crystal	space group	case	method	remark	result
hexagonal SrPdO3	P6322	-	r2SCAN+D3(BJ)	doubtful	m_e* 2.17 m0
rhombohedral Cd8S3Se5	R3m	-	r2SCAN	-	E_f -0.78 eV atom⁻¹
orthorhombic Y2Ag3Pt3P2	Fmm2	-	r2SCAN	-	mean nearest-neighbour distance of Ag 2.505 Å
ZnTl2SnP4	I-42m	-	PBEsol	-	V/N 24.6 Å³/atom
monoclinic Pb2Cd2S3Te	Pm	+1.5% uniaxial strain along [010]	HSE06	-	V/N 30.8 Å³/atom
triclinic AlGaNP	P1	-	r2SCAN	-	V/N 15.3 Å³/atom
cubic MgScIrPt	F-43m	-	r2SCAN	-	K_0 157 GPa
orthorhombic Sr4BiMoH4	Cmmm	-	r2SCAN	-	total magnetic moment per atom 0.48 μB per atom